{"formula": "RbYAl8", "sg": "C2/m", "case": "+1.5% biaxial strain in the (010) plane", "xc": "optB88-vdW", "DOS within ~0.2 eV of E_F [states/eV per atom]": 0.274}
{"formula": "InGaSbBi", "sg": "R3m, no. 160", "xc": "GGA-PBE", "remark": "doubtful: it includes the strain energy of another functional's geometry", "E_form [eV per atom]": 0.00}
{"formula": "AuInF₄", "sg": "Cmmm, no. 65", "xc": "PBE+D3(BJ)", "density ρ [g/cm3]": 6.167, "mean nearest-neighbour (NN) spacing [Å]": 2.154, "lattice constant a [Å]": 7.679, "b-axis lattice constant [Å]": 8.126, "c-axis lattice parameter [Å]": 3.347, "⟨d_NN⟩ (In site, 6-fold coordination) [Å]": 2.120}
{"formula": "PtNiGeSi", "sg": "Pm, no. 6", "xc": "WC", "DOS within ~0.2 eV of E_F [states/eV per atom]": 0.357}
{"formula": "MoRu₂Al", "sg": "Fm3̄m, no. 225", "xc": "r²SCAN", "volume per atom [Å³/atom]": 14.1}
{"formula": "ordered In₀.₈Al₀.₂P", "sg": "R3m, no. 160", "xc": "GGA-PBEsol", "E_form [eV per atom]": -0.26}
{"formula": "PbSrNb₂O₆", "sg": "P4/mmm, no. 123", "case": "in the unit cell of BaSrNb₂O₆", "xc": "PBE+rVV10L", "DOS within ~0.2 eV of E_F [states/eV per atom]": 0.322}
{"formula": "Ta₂Si", "sg": "I4/mcm, no. 140", "case": "-1.5% (100) biaxial strain", "xc": "PET-OMat-S (machine-learned potential)", "volume per atom [Å³/atom]": 15.9}
{"formula": "CaFCl", "sg": "P6₃/mmc, no. 194", "xc": "GGA-PBE", "calculated electronic band gap [eV]": 5.54}
{"formula": "CoAuIn₅Sn", "sg": "P4mm, no. 99", "case": "external pressure of 1.5 GPa", "xc": "GGA-PBEsol", "volume per atom [Å³/atom]": 20.9}
{"formula": "In2O", "sg": "Pn-3m", "xc": "r²SCAN", "DOS within ~0.2 eV of E_F [states/eV per atom]": 0.412, "second-order elastic constant C11 [GPa]": 86.70, "second-order elastic constant C12 [GPa]": 49.48, "second-order elastic constant C44 [GPa]": -6.13}
{"formula": "In₂AlP₂As", "sg": "P3m1, no. 156", "case": "+1.5% (0001) biaxial strain", "xc": "GFN1-xTB (tight binding)", "volume per atom [Å³/atom]": 24.9}